Calculations on WMoSe4 [Cmm2] with RPA@r²SCAN yield a formation energy of -0.67 eV/atom.

With DFT (r2SCAN), we obtain for Sc4SnSe3 [Cmmm] (-2.25% biaxial strain in the (010) plane, other dimensions held) a mean distance to the nearest neighbour of 2.713 Å, a shortest distance from Sc to its first shell of neighbours of 2.675 Å and a longest distance from Sc to its first shell of neighbours of 2.816 Å.

With PET-OMat-S (machine-learned potential), we obtain for Au2 S3 Se1 Si1 Zn1 [Cm] (remark: without LO-TO splitting) a highest zone-center phonon of 491 cm-1.

Calculations on Ni5In2 [Cccm] (+1.5% biaxial strain in the (001) plane) with DFT (r2SCAN) yield a volume of 13.5 Å³/atom.

Calculations on BN [F-43m] (-1% biaxial strain in the (111) plane) with GFN1-xTB (tight binding) yield an energy relative to the unstrained cell of 3.947 meV/atom and a mean in-plane stress, positive in tension of -10.95 GPa.

Calculations on As1 Mn1 Ni2 [P4/mmm] (-0.8% biaxial strain in the (001) plane) with DFT (PBEsol) yield a lattice constant a of 3.542 Å, a lattice constant c of 3.665 Å, a density of 8.927 g/cm³, a mean distance to the nearest neighbour of 2.505 Å, a shortest distance from Ni to its first shell of neighbours of 2.505 Å and a longest distance from Ni to its first shell of neighbours of 2.549 Å.

With DFT (PBEsol), we obtain for Nb2CoIrPd8 [P-4m2] a magnetic moment of 0.16 μB/atom.

Calculations on BaRuPtO6 [P-31c] with r²SCAN-L yield a magnetic moment of 0.22 μB/atom.

Calculations on Cd2 Hg2 Se3 Te1 [R3m] with DFT (PBEsol) yield a formation energy of -0.35 eV/atom.

With DFT (PBEsol), we obtain for Au1 Sc1 Sn5 [P4/mmm] (remark: without LO-TO splitting) a highest zone-center phonon of 169 cm-1.

With hybrid DFT (HSE06), we obtain for B4 Mo3 [Immm] a volume of 9.5 Å³/atom.

Calculations on Al1 Pt2 Ti1 [P4/mmm] (on the lattice of TiCu2Al) with DFT (PBEsol) (remark: doubtful: differences from other cells or methods may come from unequal k-meshes, smearings or other settings) yield an elastic constant C11 of 242.5 GPa, an elastic constant C12 of 346.5 GPa, an elastic constant C13 of 295.1 GPa, an elastic constant C33 of 433.7 GPa and an elastic constant C44 of 170.9 GPa.